DFT results

| formula | symmetry | functional | remark | energy of mixing ΔE_mix (reference states: Ca3SiO and Ca3CO, both in space group Pm-3m) [meV atom⁻¹] |
|---|---|---|---|---|
| Ca6SiCO2 | Fm-3m, cubic | PBE | doubtful: the cell and its end members may not have kept one structure | 13.61 |